PET-OMat-S (machine-learned potential) run on ScPtPdCu (space group Pmmm, orthorhombic) finished: shear modulus (Hill average) = 62.51 GPa, Young's modulus (Hill average) = 164.9 GPa, Poisson's ratio (Hill average) = 0.319, longitudinal speed of sound in a polycrystal = 4.608 km/s, transverse speed of sound in a polycrystal = 2.376 km/s, elastic Debye temperature = 318.6 K
PET-OMat-S (machine-learned potential) run on In4NP2Sb (space group P3m1, trigonal) finished: shear modulus (Hill average) = 21.10 GPa, Young's modulus (Hill average) = 56.00 GPa, elastic constant C11 = 77.02 GPa, elastic constant C12 = 39.29 GPa, elastic constant C13 = 37.08 GPa, elastic constant C33 = 108.9 GPa
PET-MAD-S 1.6 (machine-learned potential) run on B6P5As (space group Cm, monoclinic) finished: shear modulus (Hill average) = 150.2 GPa, Young's modulus (Hill average) = 345.8 GPa, Poisson's ratio (Hill average) = 0.151, Vickers hardness (empirical estimate) = 22.68 GPa, longitudinal speed of sound in a polycrystal = 10.37 km/s, transverse speed of sound in a polycrystal = 6.648 km/s
PET-OMat-S (machine-learned potential) run on Zr8In4Cd3Ga (space group I4/mmm) finished: shear modulus (Hill average) = 29.13 GPa, Young's modulus (Hill average) = 78.81 GPa, elastic constant C11 = 114.0 GPa, elastic constant C12 = 63.21 GPa, elastic constant C13 = 87.56 GPa, elastic constant C33 = 102.3 GPa
MACE-MPA-0 (machine-learned potential) run on Zr2FeIr2CoGa2 (space group P-4m2, tetragonal) finished: shear modulus (Hill average) = 57.67 GPa, Young's modulus (Hill average) = 156.3 GPa, elastic constant C11 = 280.7 GPa, elastic constant C12 = 98.28 GPa, elastic constant C13 = 161.3 GPa, elastic constant C33 = 214.8 GPa
SevenNet-0 (machine-learned potential) run on Zr3Ru3GeSi2 (space group P-62m, hexagonal) finished: shear modulus (Hill average) = 46.32 GPa, Young's modulus (Hill average) = 128.3 GPa, elastic constant C11 = 254.4 GPa, elastic constant C12 = 150.4 GPa, elastic constant C13 = 166.8 GPa, elastic constant C33 = 202.4 GPa
MACE-MPA-0 (machine-learned potential) run on TaTi3C2Si2 (space group Pmm2) finished: shear modulus (Hill average) = 28.06 GPa, Young's modulus (Hill average) = 78.99 GPa, Poisson's ratio (Hill average) = 0.408, longitudinal speed of sound in a polycrystal = 5.406 km/s, transverse speed of sound in a polycrystal = 2.135 km/s, elastic Debye temperature = 301.4 K
PET-OMat-S (machine-learned potential) run on Ni3PdAu4Bi8 (space group P-3m1) finished: shear modulus (Hill average) = 23.15 GPa, Young's modulus (Hill average) = 63.08 GPa, elastic constant C11 = 105.1 GPa, elastic constant C12 = 62.80 GPa, elastic constant C13 = 59.42 GPa, elastic constant C33 = 114.8 GPa
DFT (PBEsol) run on ZnIn2PbAs4 (space group I-42m, tetragonal) finished: shear modulus (Hill average) = 25.57 GPa, Young's modulus (Hill average) = 66.40 GPa, elastic constant C11 = 76.16 GPa, elastic constant C12 = 43.94 GPa, elastic constant C13 = 43.83 GPa, elastic constant C33 = 78.81 GPa
PET-OMat-S (machine-learned potential) run on Os4IrCoSi2 (space group P-4m2) finished: shear modulus (Hill average) = 97.29 GPa, Young's modulus (Hill average) = 263.2 GPa, elastic constant C11 = 383.9 GPa, elastic constant C12 = 271.5 GPa, elastic constant C13 = 235.2 GPa, elastic constant C33 = 424.3 GPa
SevenNet-0 (machine-learned potential) run on InBi2 (space group P6/mmm, hexagonal) finished: shear modulus (Hill average) = 3.47 GPa, Young's modulus (Hill average) = 10.13 GPa, elastic constant C11 = 43.71 GPa, elastic constant C12 = 42.12 GPa, elastic constant C13 = 31.08 GPa, elastic constant C33 = 79.08 GPa
DFT (r2SCAN) run on PbZrO3 (space group P2_1/m, monoclinic) finished: shear modulus (Hill average) = 46.88 GPa, Young's modulus (Hill average) = 121.5 GPa, Poisson's ratio (Hill average) = 0.296, longitudinal speed of sound in a polycrystal = 4.438 km/s, transverse speed of sound in a polycrystal = 2.388 km/s
PET-OMat-S (machine-learned potential) run on NiPdHg2 (space group P4/mmm, tetragonal) finished: shear modulus (Hill average) = 31.94 GPa, Young's modulus (Hill average) = 87.73 GPa, elastic constant C11 = 155.8 GPa, elastic constant C12 = 86.50 GPa, elastic constant C13 = 105.9 GPa, elastic constant C33 = 132.2 GPa
DFT (PBEsol) run on ReMo3O12 (space group Im-3m, cubic) finished: shear modulus (Hill average) = 122.0 GPa, Young's modulus (Hill average) = 311.6 GPa, elastic constant C11 = 599.0 GPa, elastic constant C12 = 50.25 GPa, elastic constant C44 = 65.88 GPa, Poisson's ratio (Hill average) = 0.277
DFT (PBEsol) run on ordered SnS0.25Te0.75 (space group R3m, rhombohedral) finished: shear modulus (Hill average) = 21.58 GPa, Young's modulus (Hill average) = 54.66 GPa, elastic constant C11 = 70.39 GPa, elastic constant C12 = 19.68 GPa, elastic constant C13 = 31.28 GPa, elastic constant C33 = 47.51 GPa
PET-OMat-S (machine-learned potential) run on LaPd4Ag (space group F-43m) finished: shear modulus (Hill average) = 37.43 GPa, Young's modulus (Hill average) = 100.9 GPa, elastic constant C11 = 149.2 GPa, elastic constant C12 = 91.13 GPa, elastic constant C44 = 44.37 GPa, Poisson's ratio (Hill average) = 0.348